Be4SbAsN6 (space group Cm, no. 8)
functional: GGA-PBEsol
hole mass (harmonic mean over directions): 0.650 m_e
shear modulus (Hill average): 131.8 GPa
Young's modulus (Hill average): 319.1 GPa
highest zone-centre vibration of the computed cell: 790.6 cm⁻¹
energy of mixing from Be2SbN3 and Be2AsN3 in the Cmc21 structure: 7.927 meV/atom
Poisson's ratio (Hill average): 0.210

K2Mo3As3 (space group P-6m2), W substituting for Mo (site 2 of 2), 1 in 12
functional: HSE
remark: doubtful: the cell isn't fully relaxed
density of states within about 0.4 eV of the Fermi level: 0.306 states/eV per atom

K2RbI3 (space group Immm, no. 71), Cs_K, 1/10 substitution
functional: r²SCAN+SOC
remark: doubtful: it includes the strain energy of another functional's geometry
substitution energy: -0.07 eV

CrPdO4 (space group I4_1md, no. 109), (110) facet, 8.9 Å slab
functional: GGA-PBEsol
density of states within about 0.2 eV of the Fermi level: 0.326 states/eV per atom
spin polarisation near the Fermi level: 37.86 %
largest spin moment on one atom: 1.473 μB

BaCs2I4 (space group C2/m, no. 12), (010) facet, 10.1 Å slab
functional: r²SCAN
surface energy: 0.20 J/m²

Zr8N7 (space group C2/m, no. 12), neutral V_N (site 2 of 4), 30-atom supercell, Zr-rich conditions
functional: HSE
remark: doubtful: it includes the strain energy of another functional's geometry
defect formation energy: -0.32 eV

V3WSe8 (space group Cm, no. 8)
functional: rVV10
density of states within about 0.4 eV of the Fermi level: 0.473 states/eV per atom
spin polarisation near the Fermi level: -1.03 %
largest spin moment on one atom: 0.896 μB

NiCoLaAs2 (space group I-4m2, no. 119), (100) facet, 4.1 Å slab
functional: GGA-PBEsol
net moment: 0.00 μB per atom

In12AgMg3 (space group P4/mmm, no. 123), neutral V_Mg (site 1 of 2), 32-atom supercell, referenced to the pure elements
functional: GGA-PBEsol
defect formation energy: 0.57 eV

titanium(III) oxide (Ti2O3) (space group Pbcn, no. 60)
functional: SCAN+rVV10
remark: doubtful: it includes the strain energy of another functional's geometry
energy of formation: -3.20 eV per atom
measured: Ti2O3 (β, R-3c): formation enthalpy -1520.9 kJ/mol (298 K)

Cu5Pd6Ta, slab model of the (010) surface, approximately 12 Å in thickness, {110}-oriented with respect to the parent tetragonal axes
functional: HSE
work function: 4.48 eV

AlIn5P6 (space group Pmm2, no. 25), neutral V_P (site 3 of 4), 24-atom supercell, referenced to the pure elements
functional: GGA-PBEsol
defect formation energy: 2.39 eV